Calculated properties

HfZr2Ir (space group I-42m) by r2SCAN meta-GGA → atomic volume 21 A^3/atom